Simulation summary

| formula | symmetry | case | method | result |
|---|---|---|---|---|
| Cu2P | - | (111) film, around 12 angstroms thick, outermost copper swapped out for iridium | HLE17 | N(E) within ~0.2 eV of E_F 0.485 states/eV per atom |
| AlZnTi4C2 | Amm2, orthorhombic | - | HSE06 | N(E) within ~0.4 eV of E_F 0.391 states/eV per atom |
| Sn2NiSrGe | I4mm, tetragonal | neutral germanium vacancy defect, 25-atom supercell | r2SCAN | mean outward displacement of first-shell atoms from the defect site 0.251 Å; maximum host-atom displacement 0.251 Å |
| ZnCd3S3Te | P1, triclinic | neutral tellurium vacancy defect (next to 2 Cd and 2 Zn), 32-atom supercell | evGW0@r2SCAN | theoretical widest band gap in the vicinity of the Fermi level 2.108 eV; theoretical energy gap between occupied and unoccupied states 2.108 eV |
| Zr5C3Sn2 | C2/m | N substituting for C (site 2 of 2), 1 in 9 | PET-OMat-S (machine-learned potential) | ΔE_sub -1.63 eV |
| Sn4Ag2Ni3Pd3 | P2/m, monoclinic | neutral palladium vacancy defect (14-fold site), 24-atom supercell | HSE06 | N(E) within ~0.4 eV of E_F 0.276 states/eV per atom |
| SnZn2Mg3 | P4/mmm, tetragonal | (110)-oriented surface, 11.7-Å-thick slab | HSE06 | theoretical E_g 0.00 eV |
| C11b Cr2Al | I4/mmm | Ir substituting for Al, 1 in 9 | HSE06 | N(E) within ~0.4 eV of E_F 0.494 states/eV per atom |